DFT results

| formula | space group | system | theory | remark | top optical phonon [cm⁻¹] |
|---|---|---|---|---|---|
| tetragonal BaZn2Al2 | P4/mmm | - | DFT (PBEsol) | without LO-TO splitting | 257 |
| CrRu2Ga | Fm-3m | on the lattice of CrMn2Ga | PET-OMat-S (machine-learned potential) | without LO-TO splitting | 286 |
| tetragonal WCo3Al2 | P4/mmm | (001)-plane biaxial strain: +1.5%, cell clamped out of plane | DFT (PBEsol) | without LO-TO splitting | 375 |
| tetragonal LiYTe2 | P4/mmm | - | DFT (PBEsol) | without LO-TO splitting | 206 |
| rhombohedral YGaH6 | R-3m | - | rVV10 | without LO-TO splitting | 1563 |
| cubic ordered Sc3Si0.5Ge0.5C | Fm-3m | under biaxial strain of -1.6% in the (001) plane | SevenNet-0 (machine-learned potential) | without LO-TO splitting | 632 |
| monoclinic ordered Na0.5Li1.5BeS2 | Cm | P = 2 GPa | r2SCAN meta-GGA | without LO-TO splitting | 616 |
| orthorhombic Ga3PAsBi | Imm2 | - | DFT (PBEsol) | without LO-TO splitting | 319 |